DFT results

Calculations on the (111) surface of Y2IrGe6 (Cmce) with r²SCAN yield a WF of 4.02 eV.

Calculations on the (11-22) surface of Zn2GeTe4 (P-3m1) with r²SCAN+rVV10 yield a WF of 4.95 eV.

Calculations on a Pd₃B(111) slab (Cmcm) with r²SCAN yield a WF of 4.63 eV.

With r²SCAN, we obtain for an AlPt₅Pa(112) slab (P4/mmm) a WF of 4.67 eV.

Calculations on a Ru₅Si₄(010) slab (Pnma) with r²SCAN yield a WF of 4.80 eV.

With r²SCAN, we obtain for a ReTlO₃(100) slab (Cmcm) a WF of 3.20 eV.

Calculations on the (109) surface of TiAg6Al2 (I4/mmm) with r²SCAN yield a WF of 4.46 eV.

Calculations on the (01-18) surface of ScTa2N2 (R-3m) with r²SCAN yield a WF of 3.51 eV.

With vdW-DF-cx, we obtain for a SiTe₂(011̄3) slab (P3̄m1) a WF of 4.82 eV.

With r²SCAN, we obtain for a TiGeSi(131) slab (Cmcm) a WF of 4.45 eV.

Calculations on an AlOsRe₄WV₃(116) slab (I4/mmm) with r²SCAN yield a WF of 4.41 eV.

With r²SCAN, we obtain for the (10-17) surface of MgHfAs2 (R-3m) a WF of 4.15 eV.

With r²SCAN, we obtain for a Ta₆NaC₆(001) slab (I4/mmm) a WF of 2.64 eV.

Calculations on an AlSc₄N₃(101̄2) slab (P6₃/mmc) with r²SCAN yield a WF of 3.05 eV.

With r²SCAN, we obtain for an Au₅Ca₆Sb(013) slab (Immm) a WF of 2.96 eV.

Calculations on a Re₂W₃Ta₂Lu₂(001) slab (I4/mmm) with r²SCAN+rVV10 yield a WF of 3.35 eV.

Calculations on an Y₂Si₃(131) slab (Cmcm) with r²SCAN yield a WF of 3.85 eV.

As measured, Ge (Fd-3m) has a work function of 4.4 eV (300 K, undoped). Calculations on a hexagonal-diamond Ge(0001) slab (P6₃/mmc) with r²SCAN yield a WF of 4.81 eV.

Calculations on an AlPd₄Ca(110) slab (P4/mmm) with r²SCAN yield a WF of 3.93 eV.

With r²SCAN, we obtain for the (001) surface of AcNi2As2 (Pnma) (no spin) a WF of 3.13 eV.

With r²SCAN+rVV10, we obtain for a RuPtTe₄(001) slab (P2₁/c) a WF of 4.61 eV.

With r²SCAN, we obtain for a B33 PtHf(111) slab a WF of 4.12 eV.

Calculations on an In₄Mg₃(061) slab (Cmmm) with r²SCAN+rVV10 yield a WF of 3.92 eV.

Calculations on a CuZrGe₂(001) slab (P4/nmm) with r²SCAN yield a WF of 4.88 eV.